Crystal  System  Theory  Remark  Result
P-doped 4H-SiC (P6₃mc, 1.56% of C sites substituted, 7.6×10²⁰ cm⁻³)  periodic array of neutral dopants, site beside 4 Si (hexagonal), at the undoped r2SCAN lattice, site symmetry 3m, no spin-orbit coupling  LAK on r2SCAN geometries  the same calculation in HSE06 missed its lab check; another form is close in energy, and other methods may prefer it  optical effective mass for E ∥ c (pure host, rigid bands, equal electron count) 0.566 mₑ; optical mass tensor component normal to c for undoped host bands rigidly filled to the same electron density 0.388 mₑ
P-4m2 phase of Si<sub>3</sub>Ge with aluminum substituted for 6.25% of its germanium atoms (7.5×10²⁰ dopants per cm³)  ordered alloy, periodic array of neutral dopants, at the undoped r2SCAN lattice, no spin-orbit coupling  LAK on r2SCAN geometries  the same calculation in HSE06 missed its lab check  rigid-band optical effective mass of the undoped host along the c axis at the same hole density 0.359 mₑ; hole optical effective mass perpendicular to c from the rigid bands of the pristine host at equal carrier density 0.358 mₑ
ZnO (P63mc) with Hf on 1.39% of the Zn sites (5.9×10²⁰ cm⁻³)  periodic array of neutral dopants, at the undoped r2SCAN lattice, no spin-orbit coupling  TASK on r2SCAN geometries  the same calculation in HSE06 missed its lab check  optical effective mass for E ∥ c (pure host, rigid bands, equal electron count) 0.447 mₑ; optical mass tensor component normal to c for undoped host bands rigidly filled to the same electron density 0.467 mₑ
Br-doped SnO<sub>2</sub> (P42/mnm, 2.08% of O sites substituted, 1.1×10²¹ cm⁻³)  periodic array of neutral dopants, at the undoped r2SCAN lattice, site symmetry m, no spin-orbit coupling  TASK on r2SCAN geometries  the same calculation in HSE06 missed its lab check; another form is close in energy, and other methods may prefer it  optical effective mass for E ∥ c (pure host, rigid bands, equal electron count) 0.366 mₑ; optical mass tensor component normal to c for undoped host bands rigidly filled to the same electron density 0.442 mₑ
InGaZnO<sub>4</sub> (R3m) containing 1.4×10²¹ cm⁻³ of Ti_Ga defects (11.1% of Ga sites)  crystal with Ga and Zn in separate layers, periodic array of neutral dopants, at the undoped r2SCAN lattice, no spin-orbit coupling  LAK on r2SCAN geometries  the same calculation in HSE06 missed its lab check  optical effective mass for E ∥ c (pure host, rigid bands, equal electron count) 0.518 mₑ; optical mass tensor component normal to c for undoped host bands rigidly filled to the same electron density 0.444 mₑ
InGaZnO<sub>4</sub> (R3m) containing 3.1×10²¹ cm⁻³ of Lu_Zn defects (25% of Zn sites)  crystal with Ga and Zn in separate layers, periodic array of neutral dopants, at the undoped r2SCAN lattice, no spin-orbit coupling  TASK on r2SCAN geometries  the same calculation in HSE06 missed its lab check  optical effective mass for E ∥ c (pure host, rigid bands, equal electron count) 1.07 mₑ; optical mass tensor component normal to c for undoped host bands rigidly filled to the same electron density 0.549 mₑ
InGaZnO<sub>4</sub> (R3m) containing 3.1×10²¹ cm⁻³ of Sn_Ga defects (25% of Ga sites)  crystal with Ga and Zn in separate layers, periodic array of neutral dopants, at the undoped r2SCAN lattice, no spin-orbit coupling  r²SCAN  the same calculation in HSE06 missed its lab check  optical effective mass for E ∥ c (pure host, rigid bands, equal electron count) 1.01 mₑ; optical mass tensor component normal to c for undoped host bands rigidly filled to the same electron density 0.561 mₑ
InGaZnO4 (R3m) with Y on 25% of the Zn sites (3.1×10²¹ cm⁻³)  crystal with Ga and Zn in separate layers, periodic array of neutral dopants, at the undoped r2SCAN lattice, no spin-orbit coupling  r²SCAN  the same calculation in HSE06 missed its lab check  optical effective mass for E ∥ c (pure host, rigid bands, equal electron count) 1.01 mₑ; optical mass tensor component normal to c for undoped host bands rigidly filled to the same electron density 0.561 mₑ
As-doped 4H-SiC (P6₃mc, 3.0×10²¹ cm⁻³, 6.25% of Si sites substituted)  periodic array of neutral dopants, site beside 4 C (quasi-cubic), at the undoped r2SCAN lattice, site symmetry 3m, no spin-orbit coupling  HSE06 on r2SCAN geometries  this method missed its lab check; another form is close in energy, and other methods may prefer it  optical effective mass for E ∥ c (pure host, rigid bands, equal electron count) 1.37 mₑ; optical mass tensor component normal to c for undoped host bands rigidly filled to the same electron density 0.377 mₑ
R3m phase of InGaZnO<sub>4</sub> with titanium impurities occupying 6.25% of the zinc lattice sites (7.7×10²⁰ per cm³)  crystal with Ga and Zn in separate layers, periodic array of neutral dopants, at the undoped r2SCAN lattice, no spin-orbit coupling  TASK on r2SCAN geometries  the same calculation in HSE06 missed its lab check  optical effective mass for E ∥ c (pure host, rigid bands, equal electron count) 0.655 mₑ; optical mass tensor component normal to c for undoped host bands rigidly filled to the same electron density 0.456 mₑ
GaN:Ge (P6_3mc, N_Ge = 6.1×10²⁰ cm⁻³, substitutional on 1.39% of the Ga sublattice)  periodic array of neutral dopants, at the undoped r2SCAN lattice, no spin-orbit coupling  TASK on r2SCAN geometries  the same calculation in HSE06 missed its lab check  optical effective mass for E ∥ c (pure host, rigid bands, equal electron count) 0.333 mₑ; optical mass tensor component normal to c for undoped host bands rigidly filled to the same electron density 0.379 mₑ
ZnO (P63mc) with Ti on 2.78% of the Zn sites (1.2×10²¹ cm⁻³)  periodic array of neutral dopants, at the undoped r2SCAN lattice, no spin-orbit coupling  LAK on r2SCAN geometries  the same calculation in HSE06 missed its lab check  optical effective mass for E ∥ c (pure host, rigid bands, equal electron count) 0.549 mₑ; optical mass tensor component normal to c for undoped host bands rigidly filled to the same electron density 0.567 mₑ
P-4m2 phase of Si<sub>3</sub>Ge with tellurium substituted for 2.08% of its silicon atoms (7.5×10²⁰ dopants per cm³)  ordered alloy, periodic array of neutral dopants, site beside 2 Si and 2 Ge, at the undoped r2SCAN lattice, site symmetry mm2, no spin-orbit coupling  TASK on r2SCAN geometries  the same calculation in HSE06 missed its lab check; another form is close in energy, and other methods may prefer it  optical effective mass for E ∥ c (pure host, rigid bands, equal electron count) 0.487 mₑ; optical mass tensor component normal to c for undoped host bands rigidly filled to the same electron density 0.438 mₑ
P-4m2 phase of Si<sub>3</sub>Ge with indium substituted for 2.08% of its germanium atoms (2.5×10²⁰ dopants per cm³)  ordered alloy, periodic array of neutral dopants, at the undoped r2SCAN lattice, no spin-orbit coupling  TASK on r2SCAN geometries  the same calculation in HSE06 missed its lab check  rigid-band optical effective mass of the undoped host along the c axis at the same hole density 0.284 mₑ; hole optical effective mass perpendicular to c from the rigid bands of the pristine host at equal carrier density 0.287 mₑ
Mo-site-doped 2H-MoS<sub>2</sub> (P63/mmc) with an atomic ratio V/(Mo + V) of 2% (3.7×10²⁰ cm⁻³)  bulk layered crystal, periodic array of neutral dopants, at the undoped r2SCAN+rVV10 lattice, no spin-orbit coupling  LAK on r2SCAN+rVV10 geometries  the same calculation in HSE06 missed its lab check  rigid-band optical effective mass of the undoped host along the c axis at the same hole density 0.886 mₑ; hole optical effective mass perpendicular to c from the rigid bands of the pristine host at equal carrier density 0.736 mₑ
P-4m2 phase of Si<sub>3</sub>Ge with antimony substituted for 3.12% of its germanium atoms (3.8×10²⁰ dopants per cm³)  ordered alloy, periodic array of neutral dopants, at the undoped r2SCAN lattice, no spin-orbit coupling  r²SCAN  the same calculation in HSE06 missed its lab check  optical effective mass for E ∥ c (pure host, rigid bands, equal electron count) 0.362 mₑ; optical mass tensor component normal to c for undoped host bands rigidly filled to the same electron density 0.479 mₑ
2H-MoSe2 (P63/mmc) with As on 2.08% of the Se sites (6.7×10²⁰ cm⁻³)  bulk layered crystal, periodic array of neutral dopants, at the undoped r2SCAN+rVV10 lattice, no spin-orbit coupling  HSE06 on r2SCAN+rVV10 geometries  this method missed its lab check  rigid-band optical effective mass of the undoped host along the c axis at the same hole density 1.23 mₑ; hole optical effective mass perpendicular to c from the rigid bands of the pristine host at equal carrier density 0.806 mₑ
GaN:Te (P6_3mc, N_Te = 9.2×10²⁰ cm⁻³, substitutional on 2.08% of the N sublattice)  periodic array of neutral dopants, at the undoped r2SCAN lattice, no spin-orbit coupling  LAK on r2SCAN geometries  the same calculation in HSE06 missed its lab check  optical effective mass for E ∥ c (pure host, rigid bands, equal electron count) 0.390 mₑ; optical mass tensor component normal to c for undoped host bands rigidly filled to the same electron density 0.437 mₑ
ZnO:Ti (P6_3mc, N_Ti = 8.8×10²⁰ cm⁻³, substitutional on 2.08% of the Zn sublattice)  periodic array of neutral dopants, at the undoped r2SCAN lattice, no spin-orbit coupling  r²SCAN  the same calculation in HSE06 missed its lab check  optical effective mass for E ∥ c (pure host, rigid bands, equal electron count) 0.509 mₑ; optical mass tensor component normal to c for undoped host bands rigidly filled to the same electron density 0.530 mₑ
2H-WS2 (P63/mmc) with Cl on 1.56% of the S sites (5.7×10²⁰ cm⁻³)  bulk layered crystal, periodic array of neutral dopants, at the undoped r2SCAN+rVV10 lattice, no spin-orbit coupling  r2SCAN on r2SCAN+rVV10 geometries  the same calculation in HSE06 missed its lab check  optical effective mass for E ∥ c (pure host, rigid bands, equal electron count) 0.566 mₑ; optical mass tensor component normal to c for undoped host bands rigidly filled to the same electron density 0.623 mₑ
tantalum-doped 2H-WSe<sub>2</sub> (P63/mmc) at a doping concentration of 2.0×10²¹ cm⁻³ (12.5% of W sites)  bulk layered crystal, periodic array of neutral dopants, at the undoped r2SCAN+rVV10 lattice, no spin-orbit coupling  r2SCAN on r2SCAN+rVV10 geometries  the same calculation in HSE06 missed its lab check  rigid-band optical effective mass of the undoped host along the c axis at the same hole density 1.45 mₑ; hole optical effective mass perpendicular to c from the rigid bands of the pristine host at equal carrier density 0.760 mₑ
InGaZnO4 (R3m) with Ge on 25% of the Zn sites (3.1×10²¹ cm⁻³)  crystal with Ga and Zn in separate layers, periodic array of neutral dopants, at the undoped r2SCAN lattice, no spin-orbit coupling  HSE06 on r2SCAN geometries  this method missed its lab check  optical effective mass for E ∥ c (pure host, rigid bands, equal electron count) 1.05 mₑ; optical mass tensor component normal to c for undoped host bands rigidly filled to the same electron density 0.673 mₑ
Se-site-doped 2H-WSe<sub>2</sub> (P63/mmc) with an atomic ratio As/(Se + As) of 1% (3.2×10²⁰ cm⁻³)  bulk layered crystal, periodic array of neutral dopants, at the undoped r2SCAN+rVV10 lattice, no spin-orbit coupling  LAK on r2SCAN+rVV10 geometries  the same calculation in HSE06 missed its lab check  rigid-band optical effective mass of the undoped host along the c axis at the same hole density 0.886 mₑ; hole optical effective mass perpendicular to c from the rigid bands of the pristine host at equal carrier density 0.801 mₑ
P-doped SnO<sub>2</sub> (P42/mnm, 4.17% of Sn sites substituted, 1.1×10²¹ cm⁻³)  periodic array of neutral dopants, at the undoped r2SCAN lattice, no spin-orbit coupling  r²SCAN  the same calculation in HSE06 missed its lab check  optical effective mass for E ∥ c (pure host, rigid bands, equal electron count) 0.356 mₑ; optical mass tensor component normal to c for undoped host bands rigidly filled to the same electron density 0.435 mₑ
ZnO (P63mc) at a doping level of 1.2×10²¹ cm⁻³ (2.78% substitution of Zn by La)  periodic array of neutral dopants, at the undoped r2SCAN lattice, no spin-orbit coupling  LAK on r2SCAN geometries  the same calculation in HSE06 missed its lab check  optical effective mass for E ∥ c (pure host, rigid bands, equal electron count) 0.458 mₑ; optical mass tensor component normal to c for undoped host bands rigidly filled to the same electron density 0.475 mₑ
4H-SiC (P63mc) with P on 2.08% of the Si sites (1.0×10²¹ cm⁻³)  periodic array of neutral dopants, site beside 4 C (quasi-cubic), at the undoped r2SCAN lattice, site symmetry 3m, no spin-orbit coupling  r²SCAN  the same calculation in HSE06 missed its lab check; another form is close in energy, and other methods may prefer it  optical effective mass for E ∥ c (pure host, rigid bands, equal electron count) 0.613 mₑ; optical mass tensor component normal to c for undoped host bands rigidly filled to the same electron density 0.374 mₑ
niobium-doped 2H-MoTe<sub>2</sub> (P63/mmc) at a doping concentration of 1.6×10²¹ cm⁻³ (12.5% of Mo sites)  bulk layered crystal, periodic array of neutral dopants, at the undoped r2SCAN+rVV10 lattice, no spin-orbit coupling  r2SCAN on r2SCAN+rVV10 geometries  the same calculation in HSE06 missed its lab check  rigid-band optical effective mass of the undoped host along the c axis at the same hole density 2.82 mₑ; hole optical effective mass perpendicular to c from the rigid bands of the pristine host at equal carrier density 1.14 mₑ
ZnO:Hf (P6_3mc, N_Hf = 8.8×10²⁰ cm⁻³, substitutional on 2.08% of the Zn sublattice)  periodic array of neutral dopants, at the undoped r2SCAN lattice, no spin-orbit coupling  LAK on r2SCAN geometries  the same calculation in HSE06 missed its lab check  optical effective mass for E ∥ c (pure host, rigid bands, equal electron count) 0.508 mₑ; optical mass tensor component normal to c for undoped host bands rigidly filled to the same electron density 0.526 mₑ
InGaZnO4 (R3m) with F on 1.56% of the O sites (7.7×10²⁰ cm⁻³)  crystal with Ga and Zn in separate layers, periodic array of neutral dopants, site beside 1 Ga and 3 Zn, at the undoped r2SCAN lattice, site symmetry 3m, no spin-orbit coupling  LAK on r2SCAN geometries  the same calculation in HSE06 missed its lab check; another form is close in energy, and other methods may prefer it  optical effective mass for E ∥ c (pure host, rigid bands, equal electron count) 0.400 mₑ; optical mass tensor component normal to c for undoped host bands rigidly filled to the same electron density 0.391 mₑ
2H-phase WS<sub>2</sub> (P63/mmc) with 12.5% substitution of V for W (dopant density 2.3×10²¹ cm⁻³)  bulk layered crystal, periodic array of neutral dopants, at the undoped r2SCAN+rVV10 lattice, no spin-orbit coupling  TASK on r2SCAN+rVV10 geometries  the same calculation in HSE06 missed its lab check  rigid-band optical effective mass of the undoped host along the c axis at the same hole density 1.17 mₑ; hole optical effective mass perpendicular to c from the rigid bands of the pristine host at equal carrier density 0.724 mₑ
H-doped SnO<sub>2</sub> (P42/mnm, 2.08% of O sites substituted, 1.1×10²¹ cm⁻³)  periodic array of neutral dopants, at the undoped r2SCAN lattice, no spin-orbit coupling  LAK on r2SCAN geometries  the same calculation in HSE06 missed its lab check  optical effective mass for E ∥ c (pure host, rigid bands, equal electron count) 0.358 mₑ; optical mass tensor component normal to c for undoped host bands rigidly filled to the same electron density 0.439 mₑ
SnO2 (P42/mnm) with Sb on 3.12% of the Sn sites (8.6×10²⁰ cm⁻³)  periodic array of neutral dopants, at the undoped r2SCAN lattice, no spin-orbit coupling  TASK on r2SCAN geometries  the same calculation in HSE06 missed its lab check  optical effective mass for E ∥ c (pure host, rigid bands, equal electron count) 0.343 mₑ; optical mass tensor component normal to c for undoped host bands rigidly filled to the same electron density 0.415 mₑ